Computed values

r2SCAN, with independent particles predicts that HfTa₇Ge₈As₇Se (Pm, #6) has a film's extinction coefficient k at 365 nm of 2.65 and a film's refractive index n at 365 nm of 3.94.
DFT (PBEsol) predicts that ScNi₂Cu₂Zn (Cmmm, #65) has a formation energy of -0.28 eV per atom.
r2SCAN meta-GGA predicts that LiGaAl₂O₅ (Ima2, #46) has a magnetic moment of 0.00 μB per atom.
r2SCAN with independent particles and r2SCANh's gap predicts that Ti₂PoO₆ (Pbcn, #60) (gap: own, wavelength: 589, thickness: 500) has a spread of the onset of absorption between polarisations of 0.06 eV, an absorption coefficient at 589 nm of 0.00 per μm, a limiting solar efficiency of a film 500 nm thick of 0.2 %, an electronic permittivity by independent particles of 6.40 and a Abbe number of 15.0.
phonons alone in r2SCAN, at 300 K predicts that SrYZr₂N₄ (R3̄m, #166) (spin-orbit: if heavy) has a phonon-limited resistivity at 300 K in r2SCAN, with any correction for spin-orbit coupling of 22.28 μΩ cm and a mean free path of electrons at 300 K in r2SCAN, with any correction for spin-orbit coupling of 9.3 nm.
r2SCAN+U predicts that NiPd₃O₄ (Fmmm, #69) has a magnetic moment of 0.00 μB per atom.
anisotropic Eliashberg theory in r2SCAN predicts that Sc₂N (R3̄m, #166) has a superconducting temperature by anisotropic Eliashberg theory in r2SCAN, with any correction for spin-orbit coupling of 0.6 K.
r2SCAN meta-GGA gives ordered Ga₁.₅Al₀.₅O₃ (R3̄, #148) a volume of 9.3 Å³ per atom.